First-principles data

When gaseous PdH(hfac) (name: (hexafluoroacetylacetonato)hydridopalladium) is calculated with ωB97M-V//ωB97X-D3(BJ), the Pd 4d AO contribution to the excess-electron MO (optimized anion) is 43 %, the H 1s AO contribution to the excess-electron MO (optimized anion) is 25 %, the Pd 5s AO contribution to the excess-electron MO (optimized anion) is 16 %, the O 2p AO contribution to the excess-electron MO (optimized anion) is 5 %, the excess-electron MO fraction outside the free atoms' occupied AO shells (optimized anion) is 10 % and the root-mean-square radius of the excess electron's orbital at the optimized anion geometry is 1.7 Å.